First-principles data

Compound, Symmetry, Theory, Result
Rb3CrCl6, R-3c, r²SCAN+U+rVV10 shifted to the HSE06 gap, static index of refraction (electronic only) 1.66; high-frequency dielectric constant 2.75; index of refraction n for 589 nm light 1.69; birefringence in the long-wavelength limit 0.007; birefringence (λ = 589 nm) 0.007; Abbe number (νd) 30
KTlCu2Cl6, R-3, r²SCAN+rVV10, ab-plane effective electron mass 0.27 mₑ; me* along c 1.8 mₑ
CsMgRhCl6, P312, r²SCAN+rVV10, splitting of the top two valence bands 0.02 eV
V5W4Zn, P4/mmm, DFT (r2SCAN), "L* 79; a* value 2; b* value 2; CIE 1976 a,b chroma 3"
CaAg2Au4Sn, R-3m, DFT (r2SCAN), per-atom electron population of the occupied Ag(4d) states 9.9; Ag 4d-band center vs. EF (occupied states) -4.69 eV; per-atom electron population of the occupied Au(5d) states 9.8; Au 5d-band center vs. EF (occupied states) -4.60 eV; per-atom electron population of the occupied Sn(5s) states 1.7; Sn 5s-band center vs. EF (occupied states) -7.30 eV
Mg14ZnSi, Amm2, DFT (r2SCAN), reflectance (λ = 450 nm) 88 %; reflectance (λ = 550 nm) 87 %; reflectance (λ = 633 nm) 86 %; reflectance (λ = 650 nm) 86 %
Rb2KCoH6, Fm-3m, DFT (r2SCAN), r2SCAN Eg w/o SOC 2.44 eV
PdAuF6, P-1, hybrid DFT (HSE06), calculated energy gap 1.7 eV
La2RhPt3Sn4, P-4m2, DFT (r2SCAN), principal EFG component Vzz at the La site 3.84 ×10²¹ V/m²; EFG asymmetry parameter η at the La site 0.06; magnitude of the La quadrupole coupling constant 19.1 MHz; highest pure quadrupole resonance frequency of lanthanum 4.09 MHz; principal EFG component Vzz at the Rh site 0.30 ×10²¹ V/m²; EFG asymmetry parameter η at the Rh site 0.00
Sc5Sb4As, I4/mmm, DFT (r2SCAN), reflectance (λ = 450 nm) 44 %; reflectance (λ = 550 nm) 44 %; reflectance (λ = 633 nm) 44 %; reflectance (λ = 650 nm) 44 %
LaCu3S3, P-31m, DFT (r2SCAN), enthalpy of formation -1.0 eV/atom
La2PaPuN6, P21/c, DFT (r2SCAN), separation of the two highest valence bands in the VBM spin channel 0.00 eV